[r2SCAN+rVV10] Zr-substitutional Ta in freestanding ML 1T-ZrSe₂ (remark: such values missed their lab check): transition level ε(2−/−) measured from the VBM = 1.18 eV, transition level ε(2−/−) measured down from the CBM = -0.34 eV, CTL (-1/-2) w.r.t. vacuum = -4.81 eV